First-principles data

According to r2SCAN, TiTa₆Ru₅ (No. 65) has a mean Ti Bader volume of 10.4 Å^3, a mean Ta Bader volume of 14.4 Å^3 and a mean Ru Bader volume of 18.4 Å^3.

According to r2SCAN, HfCoSi₃ (No. 65) has a mean Hf Bader volume of 13.6 Å^3, a mean Co Bader volume of 14.8 Å^3 and a mean Si Bader volume of 14.9 Å^3.

According to r2SCAN+U, La₄Mn₆O₁₉ (No. 197) has a mean La Bader volume of 17.7 Å^3, a mean Mn Bader volume of 6.5 Å^3 and a mean O Bader volume of 12.0 Å^3.

According to r2SCAN+rVV10, Ho₆MnTe₂ (No. 189) has a mean Ho Bader volume of 21.9 Å^3, a mean Mn Bader volume of 30.7 Å^3 and a mean Te Bader volume of 37.6 Å^3.

At the r2SCAN level, Zr6IrSn2 (P-62m) shows a mean Zr Bader volume of 18.0 Å^3, a mean Ir Bader volume of 29.0 Å^3 and a mean Sn Bader volume of 30.7 Å^3.

At the r2SCAN level, Cm₄NiRh₃ (No. 25) shows an average QTAIM atomic volume of Cm of 21.0 Å^3, a mean Ni Bader volume of 18.6 Å^3 and a mean Rh Bader volume of 22.7 Å^3.

At the r2SCAN level, ZrAuAl (No. 187) shows a mean Zr Bader volume of 15.1 Å^3, a mean Au Bader volume of 28.9 Å^3 and a mean Al Bader volume of 11.5 Å^3.

At the r2SCAN level, Pt₂Ga₃ (No. 164) shows a mean Pt Bader volume of 21.4 Å^3 and a mean Ga Bader volume of 13.0 Å^3.

At the r2SCAN level, Y₄IrIn₃ (No. 123) shows a mean Y Bader volume of 17.3 Å^3, a mean Ir Bader volume of 29.2 Å^3 and a mean In Bader volume of 33.7 Å^3.

At the r2SCAN level, Zn₂MnS₃ (No. 9) shows a mean Zn Bader volume of 13.2 Å^3, a mean Mn Bader volume of 13.9 Å^3 and a mean S Bader volume of 27.0 Å^3.

According to r2SCAN, TaPd₄Au₃ (No. 12) has a mean Ta Bader volume of 12.9 Å^3, a mean Pd Bader volume of 15.5 Å^3 and a mean Au Bader volume of 17.7 Å^3.

According to r2SCAN+rVV10, C₁₄H₁₆BrNO₄ (No. 4) has a mean C Bader volume of 9.3 Å^3, a mean H Bader volume of 6.4 Å^3, a mean O Bader volume of 15.3 Å^3, a mean N Bader volume of 13.5 Å^3 and a mean Br Bader volume of 35.5 Å^3.

According to r2SCAN, BaSn2F10 (C2/c) has a mean Ba Bader volume of 24.2 Å^3, a mean Sn Bader volume of 9.4 Å^3 and a mean F Bader volume of 14.2 Å^3.

According to r2SCAN, ErMn₄Al₈ (No. 139) has a mean Er Bader volume of 16.0 Å^3, a mean Mn Bader volume of 18.5 Å^3 and a mean Al Bader volume of 13.7 Å^3.

According to r2SCAN+rVV10, Cs6AuBr3F2 (C2/m) has a mean Cs Bader volume of 38.6 Å^3, a mean Au Bader volume of 44.5 Å^3, a mean Br Bader volume of 46.6 Å^3 and a mean F Bader volume of 20.5 Å^3.

At the r2SCAN level, Y₂PdGa (No. 38) shows a mean Y Bader volume of 17.1 Å^3, a mean Pd Bader volume of 30.0 Å^3 and a mean Ga Bader volume of 28.0 Å^3.

At the r2SCAN level, Ca₂Cu₃AuSn₄ (No. 115) shows a mean Ca Bader volume of 15.2 Å^3, a mean Cu Bader volume of 18.5 Å^3, a mean Au Bader volume of 26.3 Å^3 and a mean Sn Bader volume of 26.4 Å^3.

At the r2SCAN+U level, Mo₂O₂(PO₄)(P₂O₇) (No. 2) shows a mean Mo Bader volume of 9.2 Å^3, a mean P Bader volume of 2.8 Å^3 and a mean O Bader volume of 16.0 Å^3.

At the r2SCAN+U level, SrCuRuO₅ (No. 15) shows a mean Sr Bader volume of 16.1 Å^3, a mean Cu Bader volume of 11.1 Å^3, a mean Ru Bader volume of 9.3 Å^3 and a mean O Bader volume of 12.8 Å^3.

At the r2SCAN level, ZrNbAl₆ (No. 123) shows a mean Zr Bader volume of 16.3 Å^3, a mean Nb Bader volume of 20.7 Å^3 and a mean Al Bader volume of 16.0 Å^3.

According to r2SCAN+rVV10, rocksalt HoTe has a mean Ho Bader volume of 17.9 Å^3 and a mean Te Bader volume of 38.2 Å^3.

According to r2SCAN+U, double perovskite Pb₂MnWO₆ (No. 62) has a mean Pb Bader volume of 20.7 Å^3, a mean Mn Bader volume of 9.9 Å^3, a mean W Bader volume of 8.7 Å^3 and a mean O Bader volume of 13.0 Å^3.

According to r2SCAN, Hf₅Al₁₁ (No. 99) has a mean Hf Bader volume of 17.2 Å^3 and a mean Al Bader volume of 17.3 Å^3.

According to r2SCAN, Ni2MnGe (Cmcm) has a mean Ni Bader volume of 12.7 Å^3, a mean Mn Bader volume of 11.2 Å^3 and a mean Ge Bader volume of 14.0 Å^3.